DFT results

| crystal | system | method | remark | result |
|---|---|---|---|---|
| bare TiN(100) | reaction Mo(NtBu)2(NMe2)2 → Mo(NtBu)2(NMe2)* + NMe2* (Mo(NtBu)2(NMe2)2 = bis(tert-butylimido)bis(dimethylamido)molybdenum) at a full inhibitor layer of butanethiol (bound by BuSH → C4H9S* + ½ H2; 5.6 per nm²), less one molecule per cell,, 1.78 nm² cell, gas at 10 Pa | transition-state theory on rev-vdW-DF2//r²SCAN+rVV10 | not checked against measurements; a surface atom is drawn up, over an unknown barrier; from a constrained structure, not a true saddle; its electronic state is in doubt; the reference layer relaxed to a lower form; with estimated vibrations | Arrhenius activation energy of the reaction from the adsorbed state at 250 °C 5.89 eV; log10 k<sub>fwd</sub> (k<sub>fwd</sub> in s⁻¹, adsorbed reactant) at 250 °C -48.1; log10 of the reaction probability per impingement at T = 250 °C -62.9 |
| W (110), bare | reaction Hacac → C5H7O2* + H* (by C-H scission; Hacac = acetylacetone (enol)), 1.13 nm² slab cell, gas phase at 10 Pa | transition-state theory on r²SCAN+rVV10 | this method missed its lab check on sticking probabilities | Arrhenius activation energy of the reaction from the adsorbed state at 250 °C 0.11 eV; log10 of the first-order pre-exponential factor for reaction of the adsorbed species in s⁻¹ at 250 °C 13.2; log10 k<sub>fwd</sub> (k<sub>fwd</sub> in s⁻¹, adsorbed reactant) at 250 °C 12.2; decadic logarithm of the reverse reaction rate constant, k in s⁻¹, at 250 °C 4.9; log10 of the reaction probability per impingement at T = 250 °C 0.0 |
| amorphous HfO2 with 6.7 OH per nm² | reaction O-H* + HfCl4 → O-HfCl3* + HCl at a full inhibitor layer of butanethiol (bound by BuSH + OH* → C4H9S* + H2O; 3.3 per nm²), 1.19 nm² cell, gas at 10 Pa | transition-state theory on rev-vdW-DF2//r²SCAN+rVV10 | not checked against measurements; from a constrained structure, not a true saddle; one patch of a glass that a learned potential made; with estimated vibrations | Arrhenius activation energy of the reaction from the adsorbed state at 250 °C 0.69 eV; log10 k<sub>fwd</sub> (k<sub>fwd</sub> in s⁻¹, adsorbed reactant) at 250 °C 6.5; log10 of the reaction probability per impingement at T = 250 °C -0.3 |
| clean (001) surface of C54-type TiSi<sub>2</sub> | reaction HfCp(NMe2)3 → Hf(C5H5)(NMe2)2* + NMe2* (HfCp(NMe2)3 = (cyclopentadienyl)tris(dimethylamido)hafnium), 1.57 nm² slab cell, gas phase at 10 Pa | transition-state theory on r²SCAN+rVV10 | this method missed its lab check on sticking probabilities; a higher saddle may lie on the way; other bonds change too; the adsorbed molecule has a nearly broken bond; the slab has a lower form | Arrhenius activation energy of the reaction from the adsorbed state at 250 °C 0.05 eV; log10 of the first-order pre-exponential factor for reaction of the adsorbed species in s⁻¹ at 250 °C 12.0; log10 k<sub>fwd</sub> (k<sub>fwd</sub> in s⁻¹, adsorbed reactant) at 250 °C 11.6; lg(r<sub>f</sub> / s⁻¹) per site, reverse reaction excluded, T = 250 °C 4.1 |
| AlN(0001) slab in which three of every four top aluminum atoms carry NH<sub>2</sub> and the fourth carries NH<sub>3</sub> | reaction Ru(cymene)(chd) → Ru(cymene)* + chd (Ru(cymene)(chd) = (1,3-cyclohexadiene)(p-cymene)ruthenium), 1.00 nm² slab cell, gas phase at 10 Pa | transition-state theory on r²SCAN+rVV10 | this method missed its lab check on sticking probabilities; a lower path may exist; an upper limit; crowded by its periodic images; from a constrained structure, not a true saddle; the polar slab has an unscreened field; with estimated vibrations | Arrhenius activation energy of the reaction from the adsorbed state at 250 °C 2.92 eV; log10 of the first-order pre-exponential factor for reaction of the adsorbed species in s⁻¹ at 250 °C 11.9; log10 k<sub>fwd</sub> (k<sub>fwd</sub> in s⁻¹, adsorbed reactant) at 250 °C -16.3 |
| a-TiO<sub>2</sub> (4.1 OH/nm²) | reaction [C4H9S]* + MoCl5 → Cl* + [C4H9S]MoCl4 at a full inhibitor layer of butanethiol (bound by BuSH + OH* → C4H9S* + H2O; 2.7 per nm²), less one molecule per cell,, 1.46 nm² slab cell, gas phase at 10 Pa | transition-state theory on HSE06-D3(BJ)//r²SCAN+rVV10 | not checked against measurements; from a constrained structure, not a true saddle; one patch of a glass that a learned potential made; the products lie above the transition state; with estimated vibrations | Arrhenius activation energy of the reaction from the adsorbed state at 400 °C 0.46 eV; log10 k<sub>fwd</sub> (k<sub>fwd</sub> in s⁻¹, adsorbed reactant) at 400 °C 9.8; log10 of the reaction probability per impingement at T = 400 °C 0.0 |
| amorphous SiO2 with 4.1 OH per nm² | reaction [C2H2N3]* + HfCp(NMe2)3 → NMe2* + [C2H2N3]Hf(C5H5)(NMe2)2 (HfCp(NMe2)3 = (cyclopentadienyl)tris(dimethylamido)hafnium) at a full inhibitor layer of 1,2,4-triazole (bound by triazole + OH* → C2H2N3* + H2O; 3.4 per nm²), 1.45 nm² cell, gas at 10 Pa | transition-state theory on optB88-vdW//r²SCAN+rVV10 | not checked against measurements; a higher saddle may lie on the way; an unconfirmed saddle; one patch of a glass that a learned potential made; the slab has a lower form; with estimated vibrations | Arrhenius activation energy of the reaction from the adsorbed state at 250 °C 0.38 eV; log10 k<sub>fwd</sub> (k<sub>fwd</sub> in s⁻¹, adsorbed reactant) at 250 °C 7.6; log10 of the reaction probability per impingement at T = 250 °C -1.6 |
| a-Al<sub>2</sub>O<sub>3</sub> (7.2 OH/nm²) | reaction [C4H12NSi]* + Mo(C6H6)2 → [C4H12NSi]Mo(C6H6)* + C6H6 at a full inhibitor layer of bis(dimethylamino)dimethylsilane (bound by SiMe2(NMe2)2 + H* → SiC4H12N* + C2H7N; 1.8 per nm²), 1.11 nm² slab cell, gas phase at 10 Pa | transition-state theory on rev-vdW-DF2//r²SCAN+rVV10 | not checked against measurements; from a constrained structure, not a true saddle; one patch of a glass that a learned potential made; the slab has a lower form; the true top may be higher; with estimated vibrations | Arrhenius activation energy of the reaction from the adsorbed state at 250 °C 2.30 eV; log10 k<sub>fwd</sub> (k<sub>fwd</sub> in s⁻¹, adsorbed reactant) at 250 °C -8.7 |
| Cu (111), bare | reaction [C2H2O2]H* + RuO4 → [C2H2O2]ORuO2(OH)* at a full inhibitor layer of acetic acid (bound by AcOH → C2H3O2* + ½ H2; 6.7 per nm²), 1.48 nm² slab cell, gas phase at 10 Pa | transition-state theory on r²SCAN+rVV10 | not checked against measurements; from a constrained structure, not a true saddle; the adsorbed precursor is ionized, so this holds only at about one per cell; with estimated vibrations | Arrhenius activation energy of the reaction from the adsorbed state at 250 °C 0.13 eV; log10 of the first-order pre-exponential factor for reaction of the adsorbed species in s⁻¹ at 250 °C 11.6; log10 k<sub>fwd</sub> (k<sub>fwd</sub> in s⁻¹, adsorbed reactant) at 250 °C 10.3; lg(r<sub>f</sub> / s⁻¹) per site, reverse reaction excluded, T = 250 °C 4.3 |
| Ru (0001), bare | reaction [C2H3O2]* + AlMe2(OiPr) → Me* + [C2H3O2]AlMe(OiPr)* (AlMe2(OiPr) = isopropoxodimethylaluminium) at a full inhibitor layer of acetic acid (bound by AcOH → C2H3O2* + ½ H2; 7.6 per nm²), less one molecule per cell,, 1.57 nm² slab cell, gas phase at 10 Pa | transition-state theory on optB88-vdW//r²SCAN+rVV10 | not checked against measurements; with estimated vibrations | Arrhenius activation energy of the reaction from the adsorbed state at 250 °C 0.46 eV; log10 k<sub>fwd</sub> (k<sub>fwd</sub> in s⁻¹, adsorbed reactant) at 250 °C 8.6; decadic logarithm of the reverse reaction rate constant, k in s⁻¹, at 250 °C 0.3; lg(r<sub>f</sub> / s⁻¹) per site, reverse reaction excluded, T = 250 °C 2.4 |
| OH- and NH-terminated β-Si<sub>3</sub>N<sub>4</sub>(0001) (6.0 OH/nm², 6.0 NH/nm²) | reaction C4H12NSi* + H2 → C4H13NSi + H* at a full inhibitor layer of bis(dimethylamino)dimethylsilane (bound by SiMe2(NMe2)2 + H* → SiC4H12N* + C2H7N; 2.0 per nm²), 1.50 nm² slab cell, gas phase at 10 Pa | transition-state theory on rev-vdW-DF2//r²SCAN+rVV10 | r2SCAN+rVV10 missed its lab check on layers' densities and losses; the slab has a lower form | Arrhenius activation energy of the reaction from the adsorbed state at 250 °C 2.52 eV; log10 k<sub>fwd</sub> (k<sub>fwd</sub> in s⁻¹, adsorbed reactant) at 250 °C -15.4; decadic logarithm of the reverse reaction rate constant, k in s⁻¹, at 250 °C -1.7; E<sub>A</sub> (Arrhenius) for volatile product desorption at 250 °C 0.39 eV; log10(k<sub>des</sub>/s⁻¹) of the gaseous product at 250 °C 13.0; log10 of the reaction probability per impingement at T = 250 °C -26.8 |
| a-Ta<sub>2</sub>O<sub>5</sub> (4.7 OH/nm²) | reaction C3H9OSi* + H2O → C3H10OSi + OH* at a full inhibitor layer of (dimethylamino)trimethylsilane (bound by SiMe3(NMe2) + H* → SiC3H9* + C2H7N; 3.9 per nm²), 1.27 nm² slab cell, gas phase at 10 Pa | transition-state theory on HSE06-D3(BJ)//r²SCAN+rVV10 | r2SCAN+rVV10 missed its lab check on layers' densities and losses; one patch of a glass that a learned potential made; the slab has a lower form | Arrhenius activation energy of the reaction from the adsorbed state at 250 °C 0.82 eV; log10 k<sub>fwd</sub> (k<sub>fwd</sub> in s⁻¹, adsorbed reactant) at 250 °C 5.4; decadic logarithm of the reverse reaction rate constant, k in s⁻¹, at 250 °C 8.5; E<sub>A</sub> (Arrhenius) for volatile product desorption at 250 °C 0.91 eV; log10(k<sub>des</sub>/s⁻¹) of the gaseous product at 250 °C 10.8; log10 of the reaction probability per impingement at T = 250 °C -5.7 |
| Pt (111), bare | reaction AcOH → OAc* + H* (by O-H scission; AcOH = acetic acid), 1.07 nm² slab cell, gas phase at 10 Pa | transition-state theory on r²SCAN+rVV10 | this method missed its lab check on sticking probabilities; its electronic state is in doubt | Arrhenius activation energy of the reaction from the adsorbed state at 250 °C 0.47 eV; log10 of the first-order pre-exponential factor for reaction of the adsorbed species in s⁻¹ at 250 °C 12.4; log10 k<sub>fwd</sub> (k<sub>fwd</sub> in s⁻¹, adsorbed reactant) at 250 °C 7.9; decadic logarithm of the reverse reaction rate constant, k in s⁻¹, at 250 °C 7.0; log10 of the reaction probability per impingement at T = 250 °C -0.9 |
| Cu2O(100) with 5.6 bridging OH per nm² (a model of copper's native oxide) | reaction O-H* + HfCl4 → O-HfCl3* + HCl at a full inhibitor layer of butanethiol (bound by BuSH + OH* → C4H9S* + H2O; 5.6 per nm²), less one molecule per cell,, 1.43 nm² cell, gas at 10 Pa | transition-state theory on rev-vdW-DF2//r²SCAN+rVV10 | not checked against measurements; with estimated vibrations | Arrhenius activation energy of the reaction from the adsorbed state at 250 °C 1.13 eV; log10 k<sub>fwd</sub> (k<sub>fwd</sub> in s⁻¹, adsorbed reactant) at 250 °C 1.3; decadic logarithm of the reverse reaction rate constant, k in s⁻¹, at 250 °C 11.3; log10 of the reaction probability per impingement at T = 250 °C -12.8 |
| bare Mo(110) | reaction CF3C2H4SH → C3H4F3S* + H* (by S-H scission), 1.12 nm² cell, gas at 10 Pa | transition-state theory on optB88-vdW//r²SCAN+rVV10 | r2SCAN+rVV10 missed its lab check on sticking probabilities | Arrhenius activation energy of the reaction from the adsorbed state at 250 °C 0.19 eV; log10 k<sub>fwd</sub> (k<sub>fwd</sub> in s⁻¹, adsorbed reactant) at 250 °C 10.7; decadic logarithm of the reverse reaction rate constant, k in s⁻¹, at 250 °C -4.4; log10 of the reaction probability per impingement at T = 250 °C 0.0 |
| a-InGaZnO<sub>4</sub> (6.9 OH/nm²) | reaction O-H* + Ru(EtCp)2 → O-Ru(EtCp)* + EtCpH (Ru(EtCp)2 = bis(ethylcyclopentadienyl)ruthenium), 1.16 nm² slab cell, gas phase at 10 Pa | transition-state theory on optB88-vdW//r²SCAN+rVV10 | r2SCAN+rVV10 missed its lab check on sticking probabilities; crowded by its periodic images; one patch of a glass that a learned potential made; the slab has a lower form | Arrhenius activation energy of the reaction from the adsorbed state at 250 °C 1.67 eV; log10 k<sub>fwd</sub> (k<sub>fwd</sub> in s⁻¹, adsorbed reactant) at 250 °C -3.8 |
| (OH + H)/Si(100)-(2×1) (1 OH and 1 H per dimer, all OH on the same side of the row) | reaction OH* + aniline → NHPh* + H2O, 1.18 nm² slab cell, gas phase at 10 Pa | transition-state theory on ωB97M-V//r²SCAN+rVV10 | r2SCAN+rVV10 missed its lab check on sticking probabilities; with estimated vibrations | Arrhenius activation energy of the reaction from the adsorbed state at 250 °C 1.48 eV; log10 k<sub>fwd</sub> (k<sub>fwd</sub> in s⁻¹, adsorbed reactant) at 250 °C -2.2; decadic logarithm of the reverse reaction rate constant, k in s⁻¹, at 250 °C 2.1; log10 of the reaction probability per impingement at T = 250 °C -13.5 |